compound & case & functional & remark & result \\
\hline
near-interfacial V_O (S added) in HfO$_{2}$/Si(001) & in amorphous HfO$_{2}$, 0.3 Å from interface 1, where the upper (001) face of Si meets HfO$_{2}$ & DFT-HSE06 & one site in one model; the defect moves or rebonds away from this site; a nearby site is lower; includes a wider rearrangement of the stack; not checked against measurements & S binding energy with respect to the isolated atom, Fermi energy at the valence-band edge of Si (positive if binding is favourable) 5.76 eV; sulfur binding energy referenced to the free atom for a Fermi level in the middle of the silicon band gap (positive when bound) 4.63 eV \\
V_O with added S near the a-HfO$_{2}$/a-InGaZnO$_{4}$ interface & distance from interface 1 into the amorphous InGaZnO$_{4}$: 0.8 Å & HISS & one site in one model; a nearby site is lower; a lower state of another sort isn't counted; includes a wider rearrangement of the stack; a lower structure may be missing; the passivant doesn't stay bonded at the defect; an unsure charge correction; not checked against measurements & S binding energy with E$_{F}$ at the valence band edge of a-InGaZnO$_{4}$ (free-atom reference, positive = bound) 12.82 eV; S binding energy with E$_{F}$ at midgap of a-InGaZnO$_{4}$ (free-atom reference, positive = bound) 5.71 eV \\
Si dangling bond with three N back-bonds plus an added S atom near the interface between Si$_{3}$N$_{4}$ and the polar faces of GaN & interface 2, GaN (000-1) (N face)/amorphous Si$_{3}$N$_{4}$, d = 1.0 Å into the Si$_{3}$N$_{4}$ & DFT-HSE06 & one site in one model; the site was built around H, so may be tight; a lower structure may be missing; the passivant also bonds to other atoms; its rebonding leaves an atom further out short of a bond; not checked against measurements & E$_{b}$(S) at constant q = +1 (vs. free S atom, E$_{b}$ > 0 means bound) 2.51 eV; E$_{b}$ vs. free S atom (E$_{F}$ = E$_{V}$ of GaN, positive when bound) 2.51 eV; energy gain on capture of a neutral S atom from vacuum (Fermi level at the centre of the GaN gap, positive if exothermic) 2.51 eV \\
near-interface Si dangling bond (three Si–C back bonds) in polar-face 4H-SiC/SiO$_{2}$ after S addition & 0.8 Å into the 4H-SiC from its (0001) silicon-face interface with SiO$_{2}$ (interface 1) & HISS & one site in one model; the site was built around H, so may be tight; a lower structure may be missing; the passivant also bonds to other atoms; its depth differs with its charge; not checked against measurements & E$_{b}$(S) at constant q = +1 (vs. free S atom, E$_{b}$ > 0 means bound) 1.59 eV; S binding energy E$_{B}$ w.r.t. the free atom in the p-type limit (E$_{F}$ at the VBM of 4H-SiC, positive means bound) 1.59 eV \\
V_O with added S near the a-HfO$_{2}$/a-In$_{2}$O$_{3}$ interface & distance from interface 1 into the amorphous HfO$_{2}$: 0.0 Å & DFT-r2SCAN & one site in one model; a lower state of another sort isn't counted; a lower structure may be missing; not checked against measurements & E$_{b}$(S) at constant q = +2 (vs. free S atom, E$_{b}$ > 0 means bound) 2.06 eV; E$_{bind}$ of S (isolated-atom reference, positive = stable against loss of the atom), E$_{F}$ at the amorphous In$_{2}$O$_{3}$ CBM 2.29 eV \\
Si dangling bond (backed by two O and one Si) with added S near the interface of SiO2 on Si(001) (model 2) & distance from interface 1 into the amorphous SiO$_{2}$: 0.9 Å & HISS & one site in one model; a nearby site is lower; a lower state of another sort isn't counted; the site was built around H, so may be tight; a lower structure may be missing; the passivant also bonds to other atoms; includes a wider rearrangement of the stack; its rebonding leaves an atom further out short of a bond; not checked against measurements & E$_{b}$(S) at constant q = 0 (vs. free S atom, E$_{b}$ > 0 means bound) 3.82 eV \\
an O vacancy with added S near the interface of amorphous SiO2 on amorphous InGaZnO4 & 6.4 Å into the amorphous InGaZnO4 from interface 1 & DFT-HSE06 & one site in one model; a nearby site is lower; a lower state of another sort isn't counted; a lower structure may be missing; not checked against measurements & E$_{bind}$ of S (isolated-atom reference, positive = stable against loss of the atom), E$_{F}$ at the amorphous InGaZnO$_{4}$ CBM 4.33 eV \\
regular Si-Si bond plus S near the Si$_{4}$O$_{5}$N$_{2}$-on-Si(001) interface & distance from interface 2 into the amorphous Si$_{4}$O$_{5}$N$_{2}$: 0.1 Å & DFT-HSE06 & one site in one model; a lower state of another sort isn't counted; the passivant doesn't stay bonded at the defect; includes a wider rearrangement of the stack; not checked against measurements & E$_{b}$(S) at constant q = 0 (vs. free S atom, E$_{b}$ > 0 means bound) 3.51 eV; S binding energy with respect to the isolated atom, Fermi energy at the valence-band edge of Si (positive if binding is favourable) 3.51 eV; sulfur binding energy referenced to the free atom for a Fermi level in the middle of the silicon band gap (positive when bound) 3.51 eV; E$_{b}$ vs. free S atom (E$_{F}$ = E$_{C}$ of Si, positive if bound) 3.51 eV \\